Relaxed structures from a DFT study of Fe on Al's site at the Al core of the 30° Shockley partial in AlAs (F-43m)

They can include metastable forms and reference structures, such as a clean host or a free molecule. Learned potentials proposed many of the starting structures, and made any amorphous part.

The defect in the dipole's cell (Al287As288Fe, charge -1, net moment 4 μB), relaxed in r2SCAN:
576
Lattice="21.4726 -19.6914 0.9582 20.3661 19.6914 -0.876 0 0 16.0645" pbc="T T T"
As 12.514 9.427 -0.383
Al 14.851 10.246 -0.256
Al 28.769 10.235 -0.31
As 17.218 6.143 -0.208
As 24.187 6.13 -0.176
Al 26.501 6.943 -0.23
Al 19.543 6.955 -0.175
As 19.514 9.411 -0.187
As 26.465 9.402 -0.233
Al 21.834 10.225 -0.181
As 14.873 12.701 -0.234
Al 17.201 13.519 -0.153
Al 24.147 13.499 -0.174
Al 24.261 3.672 -0.12
As 21.835 12.683 -0.144
As 17.271 15.975 -0.058
As 24.172 15.959 -0.097
Al 15.238 0.42 0.036
Al 22.07 0.398 0.024
Al 19.597 16.803 -0.039
As 12.993 -0.458 0.126
Al 26.91 -2.867 0.214
As 31.68 -3.594 0.309
Al 13.015 -2.921 0.281
Al 31.656 -6.048 0.448
Al 10.743 -6.307 0.468
As 10.778 -3.894 0.473
As 8.401 -7.013 0.596
Al 6.101 -2.898 0.714
Fe 34.015 -2.811 0.817
As 6.15 -0.425 0.853
Al 3.909 0.446 0.961
As 41.277 -0.423 1.071
Al 38.967 0.4 1.14
As 4.237 2.889 1.21
As 34.227 -0.388 1.293
Al 6.595 3.692 1.273
As 6.655 6.152 1.371
Al 34.548 3.744 1.485
As 34.585 6.199 1.519
Al 9.002 6.948 1.55
As 32.236 3.032 1.645
Al 11.35 10.296 1.597
As 11.44 2.823 1.663
As 13.707 6.144 1.704
Al 29.957 7.005 1.662
As 29.938 9.454 1.68
As 9.598 -0.611 1.758
Al 13.764 3.687 1.781
Al 27.73 3.677 1.828
As 20.708 6.133 1.841
As 27.664 6.141 1.771
Al 23.027 6.947 1.832
Al 16.04 6.961 1.786
As 16.023 9.418 1.762
As 22.994 9.405 1.823
Al 18.35 10.235 1.819
Al 25.308 10.217 1.784
As 25.299 12.675 1.817
As 30.101 -0.427 1.917
As 18.458 2.862 1.888
As 25.423 2.856 1.892
Al 20.779 3.677 1.9
As 18.364 12.693 1.856
Al 20.685 13.512 1.875
Al 23.057 16.804 1.939
As 23.257 -0.422 2.034
Al 25.568 0.398 1.999
As 20.741 15.972 1.962
As 16.305 -0.413 2.099
Al 11.786 0.409 2.054
Al 18.61 0.41 2.051
As 18.757 -16.821 2.216
Al 21.068 -15.989 2.175
Al 21.139 -6.148 2.248
As 21.078 -3.691 2.177
Al 16.438 -2.87 2.209
Al 23.398 -2.877 2.177
As 21.142 -13.527 2.251
Al 16.525 -12.691 2.313
Al 23.464 -12.707 2.256
As 16.53 -10.233 2.336
As 23.49 -10.246 2.282
Al 18.843 -9.421 2.288
Al 25.818 -9.428 2.321
As 18.821 -6.963 2.268
As 25.812 -6.968 2.291
As 14.139 -3.704 2.309
As 28.103 -3.683 2.261
Al 30.447 -2.841 2.255
Al 32.242 0.673 2.304
Al 14.18 -6.165 2.353
Al 28.144 -6.14 2.352
Al 9.564 -3.012 2.399
As 30.5 -10.268 2.46
Al 11.894 -9.452 2.469
As 11.879 -7.002 2.499
As 32.845 -6.921 2.488
Al 7.239 -6.205 2.616
Al 35.189 -6.101 2.716
As 7.255 -3.753 2.671
Al 7.5 0.419 2.738
As 35.26 -3.658 2.791
Al 37.586 -2.894 2.931
As 2.843 -0.422 2.978
Al 0.547 0.418 3.038
As 37.819 -0.43 3.132
Al 35.515 0.397 3.226
As 7.819 2.829 3.266
As 35.672 2.878 3.464
Al 33.432 6.995 3.546
Al 10.188 3.6 3.603
As 10.183 6.083 3.587
As 12.514 9.428 3.63
Al 31.146 3.824 3.684
As 31.101 6.261 3.67
Al 12.512 6.954 3.688
Al 28.78 10.245 3.703
As 14.943 2.86 3.828
As 28.89 2.856 3.826
As 17.213 6.135 3.808
As 24.193 6.134 3.837
Al 19.54 6.951 3.842
Al 26.506 6.955 3.783
As 19.516 9.409 3.828
As 26.472 9.414 3.782
Al 14.849 10.248 3.758
Al 21.837 10.228 3.835
As 14.868 12.708 3.777
Al 24.163 13.51 3.841
As 21.95 2.857 3.917
Al 17.277 3.678 3.878
Al 24.26 3.675 3.892
As 21.848 12.689 3.87
Al 17.2 13.518 3.867
As 24.219 15.976 3.917
As 26.695 -0.421 4.041
Al 22.097 0.402 4.03
Al 29.007 0.374 3.955
As 17.277 15.975 3.975
Al 19.596 16.803 3.989
As 19.796 -0.419 4.05
Al 15.084 0.413 4.074
As 22.222 -16.81 4.176
Al 17.604 -15.99 4.24
Al 24.55 -15.98 4.183
As 17.606 -3.695 4.212
As 24.576 -3.695 4.207
Al 19.914 -2.874 4.177
Al 26.903 -2.87 4.234
As 12.747 -0.425 4.191
As 17.671 -13.523 4.307
As 24.628 -13.52 4.267
Al 19.983 -12.703 4.266
Al 26.961 -12.702 4.328
As 20.002 -10.241 4.293
As 26.998 -10.238 4.342
Al 22.322 -9.425 4.286
As 15.353 -6.973 4.344
As 22.306 -6.965 4.264
Al 17.661 -6.152 4.278
Al 24.633 -6.152 4.285
Al 12.956 -2.88 4.302
As 13.068 -10.252 4.446
Al 15.374 -9.428 4.356
Al 29.335 -9.412 4.443
As 29.351 -6.939 4.386
As 31.722 -3.578 4.355
Al 10.688 -6.148 4.492
Al 31.686 -6.061 4.466
As 10.645 -3.655 4.503
As 8.394 -6.992 4.611
Al 6.173 -2.896 4.725
Al 34.12 -2.854 4.8
As 6.437 -0.43 4.818
Al 4.093 0.415 4.947
Al 32.285 0.671 4.894
As 41.218 -0.422 5.103
Al 38.917 0.411 5.171
As 4.267 2.873 5.216
As 34.424 -0.438 5.27
Al 6.613 3.682 5.272
As 6.664 6.146 5.375
Al 34.57 3.761 5.491
As 34.592 6.21 5.54
Al 9.005 6.946 5.559
Al 11.35 10.281 5.614
As 11.396 2.794 5.703
As 32.282 3.005 5.665
As 13.695 6.126 5.723
Al 29.95 7.017 5.693
As 29.935 9.463 5.701
Al 13.74 3.662 5.806
Al 27.719 3.682 5.817
As 27.659 6.145 5.785
Al 16.032 6.95 5.801
Al 23.029 6.945 5.845
As 16.02 9.409 5.774
As 22.993 9.402 5.838
Al 18.349 10.227 5.833
Al 25.307 10.213 5.801
As 25.295 12.669 5.838
As 18.464 2.861 5.901
As 25.414 2.858 5.905
Al 20.783 3.676 5.915
As 20.711 6.133 5.855
As 18.369 12.686 5.868
Al 20.69 13.509 5.886
Al 23.068 16.809 5.943
As 30.277 -0.363 5.961
Al 18.624 0.409 6.033
Al 25.535 0.399 6.029
As 20.755 15.97 5.973
As 16.325 -0.42 6.052
As 23.233 -0.424 6.062
As 18.748 -16.814 6.235
Al 21.063 -15.985 6.194
As 21.076 -3.692 6.2
Al 16.437 -2.875 6.207
Al 23.394 -2.878 6.196
As 21.14 -13.523 6.267
Al 16.532 -12.686 6.33
Al 23.461 -12.697 6.273
As 23.493 -10.237 6.297
Al 18.845 -9.419 6.307
Al 25.823 -9.419 6.339
As 18.82 -6.961 6.291
As 25.822 -6.958 6.306
Al 21.138 -6.149 6.267
As 14.139 -3.712 6.286
As 28.129 -3.664 6.272
Al 30.467 -2.797 6.295
Al 11.656 0.395 6.273
As 16.532 -10.229 6.358
As 11.881 -7.007 6.446
Al 14.184 -6.17 6.352
Al 28.157 -6.128 6.37
As 30.5 -10.27 6.474
Al 11.893 -9.455 6.453
As 32.841 -6.935 6.516
Al 7.235 -6.217 6.644
Al 9.536 -3.008 6.636
Al 35.186 -6.146 6.743
As 7.232 -3.769 6.726
As 35.231 -3.687 6.859
Al 37.581 -2.879 6.943
As 2.873 -0.414 6.924
Al 0.571 0.42 7.008
Al 7.367 0.443 6.961
As 37.769 -0.418 7.183
As 9.54 -0.602 7.258
Al 35.462 0.43 7.312
As 7.78 2.863 7.303
As 35.664 2.892 7.484
Al 10.165 3.617 7.634
As 10.174 6.094 7.605
Al 33.425 7.005 7.564
As 12.514 9.424 7.648
Al 31.124 3.759 7.674
As 31.11 6.213 7.676
Al 12.509 6.952 7.705
Al 28.768 10.236 7.723
As 14.966 2.862 7.841
As 28.856 2.882 7.832
As 17.219 6.14 7.821
Al 26.5 6.944 7.802
As 19.516 9.409 7.844
As 26.465 9.402 7.8
Al 14.853 10.235 7.772
As 14.879 12.695 7.795
Al 29.034 0.429 7.913
As 21.946 2.855 7.936
Al 17.288 3.688 7.889
Al 24.259 3.673 7.911
As 24.187 6.131 7.856
Al 19.544 6.953 7.857
Al 21.836 10.223 7.851
As 21.837 12.682 7.888
Al 17.211 13.512 7.879
Al 24.149 13.498 7.858
As 24.176 15.958 7.938
As 26.728 -0.412 8.029
As 17.278 15.971 7.976
Al 19.608 16.804 7.997
As 19.758 -0.416 8.075
Al 15.238 0.42 8.068
Al 22.069 0.399 8.055
As 22.23 -16.81 8.185
Al 24.559 -15.983 8.188
As 17.587 -3.689 8.23
As 24.585 -3.69 8.219
Al 19.898 -2.871 8.192
Al 26.915 -2.863 8.244
As 12.993 -0.458 8.158
Al 17.606 -15.991 8.263
As 17.67 -13.525 8.326
As 24.63 -13.523 8.274
Al 19.983 -12.705 8.285
Al 26.965 -12.713 8.338
As 20.004 -10.243 8.31
Al 22.324 -9.424 8.304
As 22.311 -6.965 8.28
Al 17.649 -6.148 8.296
Al 24.637 -6.148 8.3
Al 13.015 -2.922 8.313
As 26.998 -10.247 8.357
Al 15.362 -9.424 8.374
As 15.336 -6.965 8.364
As 29.344 -6.947 8.406
As 31.694 -3.594 8.39
As 13.047 -10.229 8.464
Al 29.333 -9.421 8.46
Al 10.743 -6.307 8.5
Al 31.677 -6.076 8.495
As 10.778 -3.894 8.505
As 8.401 -7.012 8.629
Al 6.104 -2.899 8.747
Al 34.052 -2.822 8.859
As 6.151 -0.425 8.886
Al 3.91 0.446 8.995
As 41.279 -0.422 9.104
Al 38.973 0.406 9.173
As 4.236 2.889 9.243
As 34.217 -0.378 9.273
Al 6.595 3.691 9.305
As 6.654 6.151 9.404
Al 34.546 3.743 9.52
As 34.583 6.196 9.552
Al 9 6.943 9.582
Al 11.349 10.274 9.635
As 11.44 2.822 9.695
As 32.237 3.017 9.675
As 13.707 6.141 9.736
Al 29.955 7.006 9.696
As 29.937 9.454 9.713
As 9.598 -0.612 9.791
Al 13.764 3.684 9.812
As 27.662 6.142 9.804
Al 16.042 6.954 9.816
As 16.026 9.409 9.79
Al 25.308 10.217 9.817
As 25.3 12.675 9.85
As 18.458 2.862 9.921
As 25.42 2.857 9.923
Al 20.778 3.676 9.933
Al 27.726 3.678 9.861
As 20.708 6.133 9.873
Al 23.026 6.946 9.864
As 22.994 9.404 9.855
Al 18.352 10.23 9.85
As 18.368 12.688 9.888
Al 20.688 13.509 9.906
As 30.081 -0.432 9.951
Al 25.562 0.399 10.031
As 20.743 15.97 9.997
Al 23.059 16.804 9.972
As 16.304 -0.413 10.131
As 23.253 -0.422 10.065
Al 11.787 0.408 10.086
Al 18.609 0.41 10.083
Al 21.071 -15.989 10.208
As 21.075 -3.692 10.207
Al 16.437 -2.87 10.241
Al 23.393 -2.877 10.205
As 18.759 -16.819 10.25
As 21.142 -13.527 10.283
Al 16.525 -12.694 10.346
Al 23.464 -12.707 10.289
As 23.49 -10.246 10.314
Al 18.842 -9.423 10.32
As 18.82 -6.964 10.3
As 25.811 -6.969 10.323
Al 21.137 -6.149 10.279
As 14.138 -3.705 10.341
As 28.098 -3.688 10.293
Al 30.429 -2.836 10.335
Al 32.216 0.662 10.346
As 16.529 -10.236 10.368
Al 25.818 -9.429 10.354
Al 14.179 -6.165 10.385
Al 28.142 -6.145 10.391
Al 9.565 -3.012 10.432
As 30.497 -10.273 10.495
Al 11.893 -9.451 10.503
As 11.879 -7.001 10.532
As 32.841 -6.943 10.536
Al 7.239 -6.205 10.649
As 7.256 -3.753 10.705
Al 35.189 -6.156 10.754
As 35.236 -3.699 10.846
Al 7.5 0.418 10.771
Al 37.59 -2.893 10.953
As 2.841 -0.422 11.011
Al 0.545 0.417 11.074
As 37.816 -0.435 11.159
Al 35.509 0.36 11.276
As 7.818 2.828 11.299
As 35.662 2.849 11.489
Al 10.187 3.597 11.636
As 10.181 6.079 11.62
Al 33.431 6.992 11.58
Al 31.145 3.815 11.717
As 31.101 6.253 11.7
Al 12.511 6.946 11.721
As 12.513 9.417 11.666
Al 28.778 10.246 11.735
As 17.212 6.134 11.842
Al 26.504 6.955 11.816
As 26.471 9.414 11.815
Al 14.852 10.229 11.786
As 14.874 12.682 11.807
As 14.943 2.86 11.861
As 21.949 2.857 11.949
As 28.886 2.856 11.857
Al 17.277 3.678 11.911
Al 24.259 3.675 11.925
As 24.192 6.134 11.87
Al 19.539 6.95 11.875
As 19.516 9.409 11.861
Al 21.837 10.227 11.868
As 21.847 12.688 11.904
Al 17.199 13.512 11.897
Al 24.163 13.509 11.874
Al 28.994 0.375 11.997
As 17.257 15.97 12.004
As 24.22 15.975 11.95
Al 19.582 16.8 12.016
As 19.794 -0.419 12.083
As 26.684 -0.424 12.071
Al 15.084 0.412 12.107
Al 22.095 0.401 12.064
As 22.221 -16.812 12.21
Al 24.549 -15.982 12.216
As 17.606 -3.696 12.244
As 24.563 -3.699 12.234
Al 19.913 -2.875 12.208
As 12.747 -0.425 12.223
Al 17.596 -16.003 12.274
As 17.665 -13.533 12.339
As 24.626 -13.522 12.3
Al 19.979 -12.71 12.299
As 19.998 -10.246 12.325
Al 22.318 -9.429 12.318
As 22.302 -6.969 12.296
Al 17.661 -6.153 12.311
Al 24.627 -6.156 12.316
Al 12.957 -2.88 12.335
Al 26.886 -2.874 12.264
Al 26.959 -12.705 12.361
As 26.995 -10.241 12.375
Al 15.373 -9.43 12.388
As 15.352 -6.975 12.377
As 29.345 -6.946 12.423
As 31.705 -3.587 12.405
As 13.067 -10.254 12.478
Al 29.332 -9.418 12.479
Al 10.688 -6.147 12.525
Al 31.68 -6.072 12.515
As 10.645 -3.655 12.536
As 8.394 -6.991 12.644
Al 6.173 -2.897 12.758
Al 34.1 -2.875 12.889
As 6.436 -0.43 12.851
Al 32.286 0.647 12.937
Al 4.092 0.414 12.98
As 41.208 -0.425 13.134
Al 38.903 0.402 13.218
As 4.266 2.871 13.249
As 34.423 -0.457 13.322
Al 6.612 3.68 13.304
As 6.662 6.142 13.408
Al 34.568 3.744 13.524
As 34.59 6.198 13.57
Al 9.003 6.942 13.591
Al 11.346 10.28 13.648
As 11.396 2.793 13.736
As 32.279 2.988 13.695
Al 29.95 7.015 13.723
As 29.935 9.461 13.732
Al 13.74 3.661 13.839
As 13.694 6.125 13.758
As 27.659 6.145 13.817
Al 16.031 6.95 13.835
As 16.018 9.409 13.81
Al 25.306 10.213 13.834
As 18.464 2.862 13.935
As 25.413 2.857 13.937
Al 20.782 3.676 13.948
Al 27.718 3.681 13.851
As 20.71 6.133 13.889
Al 23.028 6.945 13.879
As 22.992 9.402 13.871
Al 18.347 10.229 13.866
As 18.365 12.687 13.902
As 25.294 12.669 13.871
Al 20.686 13.51 13.918
As 30.266 -0.38 13.986
As 20.747 15.97 14.001
Al 23.062 16.809 13.973
As 16.325 -0.42 14.085
As 23.232 -0.425 14.095
Al 18.624 0.409 14.067
Al 25.534 0.397 14.065
Al 21.057 -15.99 14.226
As 21.073 -3.694 14.232
Al 16.438 -2.876 14.24
Al 23.392 -2.879 14.229
As 18.742 -16.822 14.269
As 21.135 -13.527 14.3
Al 23.457 -12.702 14.306
As 23.488 -10.242 14.329
Al 18.843 -9.422 14.339
As 18.818 -6.964 14.322
As 25.813 -6.964 14.338
Al 21.136 -6.151 14.3
As 14.14 -3.713 14.319
As 28.096 -3.673 14.292
Al 11.656 0.395 14.305
Al 16.529 -12.692 14.363
As 16.53 -10.234 14.39
Al 25.817 -9.425 14.372
Al 14.184 -6.171 14.385
Al 28.145 -6.134 14.405
Al 30.432 -2.823 14.351
As 30.497 -10.277 14.508
Al 11.893 -9.456 14.485
As 11.882 -7.008 14.478
As 32.839 -6.944 14.552
Al 7.234 -6.217 14.677
Al 9.536 -3.009 14.669
Al 35.19 -6.146 14.762
As 7.232 -3.769 14.758
As 35.206 -3.722 14.905
Al 37.535 -2.899 14.978
As 2.869 -0.414 14.955
Al 0.566 0.416 15.04
Al 7.367 0.443 14.993
As 37.753 -0.433 15.221
As 9.54 -0.602 15.29
As 7.78 2.863 15.336
Al 35.442 0.41 15.396
As 35.663 2.884 15.516
As 10.174 6.094 15.638
Al 33.427 7.001 15.594
Al 10.165 3.618 15.666
Al 31.125 3.758 15.706
As 31.111 6.212 15.704
Al 12.508 6.956 15.738
Al 29.042 0.425 15.948
As 14.966 2.862 15.874
As 28.857 2.88 15.863
Al 17.287 3.69 15.923
As 21.947 2.855 15.969
As 19.759 -0.416 16.108
As 26.732 -0.414 16.061
As 22.227 -16.813 16.216
Al 24.555 -15.985 16.219
Al 19.9 -2.872 16.226
Al 17.599 -15.993 16.297
As 24.627 -13.526 16.306
Al 19.981 -12.705 16.318
As 20.003 -10.243 16.342
Al 22.323 -9.425 16.336
As 22.309 -6.966 16.313
Al 17.65 -6.148 16.328
Al 24.635 -6.149 16.333
As 17.588 -3.689 16.263
As 24.581 -3.691 16.253
As 17.669 -13.526 16.358
Al 26.962 -12.717 16.37
As 26.992 -10.253 16.388
Al 15.362 -9.425 16.405
As 15.337 -6.966 16.396
As 29.335 -6.959 16.434
As 13.048 -10.231 16.495
Al 29.326 -9.426 16.491
